TASK predicts that a Si vacancy near the interface of SiO2 on the polar faces of 4H-SiC (model 3) (5.8 Å into the 4H-SiC from interface 1, the Si face, (0001), of 4H-SiC against SiO2, at a site bonded to 4 C) (remark: one site in one model; shallow levels aren't counted; the defect moves or rebonds away from this site; includes a wider rearrangement of the stack) has a stable charge state q at E<sub>F</sub> = E<sub>V</sub> (4H-SiC) of 2 e and a q(E<sub>F</sub> = E<sub>C</sub>), 4H-SiC of -3 e.